Calculated properties

When a neutral Li-on-Nb antisite in 2H-LiNbS2 [P63/mmc] (32-atom cell) is calculated with PBE (remark: doubtful), the net spin moment of the cell is 0.373 μB and the largest spin moment on one atom is 0.067 μB.

When a (010) film of FeSb2 (about 13 Å thick, with As for the outermost Sb) is calculated with PBEsol, the net moment is 0.2 μB/atom.

When Rh<sub>2</sub>CoNiTi<sub>2</sub>Al<sub>2</sub> [Cmmm, No. 65] is calculated with PBEsol (remark: doubtful), the largest spin moment on one atom is 0.000 μB and the spin polarisation near the Fermi level is 5.41 %.

When a 2D sheet of I-copper tungsten sulfide (layer count 1) is calculated with PBE (remark: doubtful: it includes the strain energy of another functional's geometry), the energy of formation is -0.5 eV/atom.

When Ba<sub>3</sub>CaRu<sub>2</sub>O<sub>9</sub> [P-3m1, No. 164] is calculated with r2SCAN (remark: doubtful), the density of states within about 0.4 eV of the Fermi level is 0.556 states/eV per atom.

When the AISe (100) surface [P4/nmm, No. 129] (5.9 Å thick) is calculated with PBEsol, the density of states within about 0.2 eV of the Fermi level is 0.593 states/eV per atom.

When ordered Sn<sub>0.25</sub>Si<sub>0.75</sub> [C2/m, No. 12] is calculated with PET-MAD-S 1.6 (machine-learned potential), the bulk modulus is 73 GPa.

We ran r2SCAN on HfNi<sub>2</sub>Sb [P6<sub>3</sub>/mmc, No. 194] and found that its calculated band gap is 0.0 eV.

We ran LDA on a 2D sheet of ordered Zr<sub>0.5</sub>Ti<sub>0.5</sub>S<sub>3</sub> and found that its calculated band gap is 0.5 eV.

When the ilmenite cadmium metastannate (0001) surface (5.0 Å thick) is calculated with PBE (remark: doubtful: it includes the strain energy of another functional's geometry), the surface energy is 0.5 J/m2.

When the ordered InP<sub>0.5</sub>As<sub>0.5</sub> (11-20) surface [R-3m, No. 166] (3.9 Å thick) is calculated with r2SCAN, the work function is 4.7 eV.

We ran PET-MAD-S 1.6 (machine-learned potential) on Mg<sub>3</sub>Cd<sub>3</sub>Zn<sub>6</sub>Se<sub>8</sub>S<sub>4</sub> [Cm, No. 8] and found that its transverse speed of sound in a polycrystal is 2.191 km/s and its elastic Debye temperature is 253.7 K.

When the ordered In<sub>0.5</sub>Al<sub>0.5</sub>P<sub>0.5</sub>Sb<sub>0.5</sub> (11-20) surface [R3m, No. 160] (6.4 Å thick) is calculated with r2SCAN, the ionization energy is 5.3 eV.

We ran PBE on Zr<sub>3</sub>MoN<sub>4</sub> [P-6m2, No. 187] and found that its volume is 12 Å³/atom.

When the wurtzite zinc monoselenide (10-10) surface (10.3 Å thick) is calculated with PBEsol, the mean distance to the nearest neighbour is 2.392 Å, the distance between the film's outermost nuclei is 8.467 Å and the shortest distance between two atoms is 2.326 Å.

We ran PET-OMat-S (machine-learned potential) on Ta substituting for Nb in WC-type NbN [P-6m2] (1 in 18) and found that its substitution energy is -0.1 eV.

When C11b Cr<sub>2</sub>Al is calculated with LAK, the density of states within about 0.4 eV of the Fermi level is 0.666 states/eV per atom.

When C substituting for Ge (next to 2 Si and 2 Sn) in SnSi2Ge3 [Cm] (under +2.4% of biaxial strain in the (001) plane, 1 in 15) is calculated with LAK, the calculated widest gap near the Fermi level is 0.363 eV and the calculated gap between filled and empty levels is 0.363 eV.

When ordered In<sub>0.4</sub>Ga<sub>0.2</sub>Al<sub>0.4</sub>As [Cm, No. 8] is calculated with PBEsol, the mean distance from In to its 4 nearest neighbours is 2.616 Å.

When a neutral Al-on-Ti antisite in TiV3Al2C2 [P3m1] (32-atom cell) is calculated with optB88-vdW, the density of states within about 0.4 eV of the Fermi level is 0.510 states/eV per atom.

When a substitutional Sb impurity at the Sn site in shandite-type Co<sub>3</sub>InSnS<sub>2</sub> (site fraction 1/4) is calculated with PBEsol, the substitution energy is 0.4 eV.

When Zn substituting for Cu in Nb2CuAl [Pmmm] (under +1% of biaxial strain in the (001) plane ({100} on the underlying tetragonal axes), 25% Zn) is calculated with PBEsol, the density of states within about 0.4 eV of the Fermi level is 0.612 states/eV per atom.

When ScCdInO<sub>4</sub> [R3m, No. 160] is calculated with PBE, the calculated smallest direct gap is 1.436 eV.

We ran r2SCAN on neutral antisite Cd on the Sn sublattice in ordered Mg<sub>0.5</sub>Cd<sub>0.5</sub>Sn<sub>0.5</sub>Si<sub>0.5</sub>O<sub>3</sub> [R3, No. 146] (supercell of 70 atoms) and found that its mean outward shift of the defect site's first shell of neighbours is 0.104 Å and its largest shift of a host atom is 0.160 Å.

We ran PBE+D3(BJ) on the LuCuNI (11-20) surface [P3m1, No. 156] (5.6 Å thick) and found that its electron affinity is 2.6 eV.

We ran PW91 on a substitutional C impurity at the P site (site 3 of 6) in InAl<sub>5</sub>P<sub>6</sub> [P3m1, No. 156] (16.7% C substitution) and found that its calculated widest gap near the Fermi level is 0.790 eV and its calculated gap between filled and empty levels is 0.000 eV.

When ordered TiS<sub>1.5</sub>Se<sub>0.5</sub> [P3m1, No. 156] is calculated with GFN1-xTB (tight binding) (remark: doubtful: it relaxed to a cell whose proportions differ from the given one's by over 8%), the density of states within about 0.4 eV of the Fermi level is 0.773 states/eV per atom.

When NbWSi4 [Cmmm] is calculated with PBEsol, the volume is 14 Å³/atom.

When a 2D sheet of 2H-molybdenum(IV) telluride [P6<sub>3</sub>/mmc, No. 194] (2 monolayers) is calculated with rev-vdW-DF2, the mean electron mass is 0.54 m_e.

We ran PBE on the (11-20) surface of AsP [R3m] (16.3 Å film) (remark: doubtful: it includes the strain energy of another functional's geometry) and found that its surface energy is 0.6 J/m2.

We ran PBE on a 2D sheet of Sr<sub>2</sub>PbSn<sub>3</sub>O<sub>6</sub> (remark: doubtful) and found that its ionization energy is 2.0 eV.

When the tetragonal strontium titanium trioxide (100) surface (10.9 Å thick) is calculated with LDA, the surface energy is 1.3 J/m2.